Computed values

| compound | symmetry | case | theory | remark | substitution energy [eV] |
|---|---|---|---|---|---|
| Al6Cu6Ti | C2/m, monoclinic | Ge_Al (site 2 of 3), 1 of 12 replaced | GGA-PBEsol | - | 0.54 |
| orthorhombic lanthanum tantalate | - | Sc_Ta, 1 of 4 replaced | GGA-PBEsol | - | 3.98 |
| MgP2H10O10 | P-1, triclinic | Ge_P, 1 of 4 replaced | r2SCAN+D3(BJ) | - | 3.97 |
| SrPd2Bi2 | P-1 | Ge substituting for Bi (5-fold site), 1 in 12 | r²SCAN | - | -0.21 |
| gallium phosphide (GaP) | - | W_Ga, 1 of 16 replaced | GGA-PBEsol | - | 3.06 |
| Pt4SSe5Te2 | P3m1 | I substituting for Te (site 1 of 2), 1 in 6 | MS1 | doubtful: it includes the strain energy of another functional's geometry | 0.96 |
| nickel monoboride (NiB) | Cmcm, orthorhombic | P_B, 1 of 12 replaced | LDA | doubtful: it includes the strain energy of another functional's geometry | 1.66 |
| Pd2CaGeSi | I4mm, tetragonal | Ga_Si, 1 of 5 replaced | HSE06 | - | 0.06 |
| Al3Ru6NbTi2 | P-3m1, trigonal | Mn_Nb, 1 of 4 replaced | r²SCAN | - | 0.89 |
| MoNb2CN2 | P3m1, trigonal | Hf_Nb (next to 3 C and 3 N), 1 of 8 replaced | SevenNet-l3i5 (machine-learned potential) | - | -1.08 |
| 1T-titanium ditelluride | P-3m1, trigonal | Al_Ti, 1 of 9 replaced | rVV10 | - | 1.48 |
| In6NP4As | R3, rhombohedral | S_P (site 2 of 2), 1 of 8 replaced | LDA | doubtful: it includes the strain energy of another functional's geometry | -0.48 |